First-principles data

fluorite CaF₂, substitutional B impurity at the F site
functional: DD-RSH-CAM
remark: this charge state isn't settled
distance between B and its nearest neighbor F in the 0 charge state: 1.56 Å
boron displacement from the lattice site in the 0 charge state: 0.59 Å
distance between B and its nearest neighbor Ca in the -1 charge state: 2.45 Å
boron displacement from the lattice site in the -1 charge state: 0.00 Å
distance between B and its nearest neighbor Ca in the -2 charge state: 2.36 Å
boron displacement from the lattice site in the -2 charge state: 0.46 Å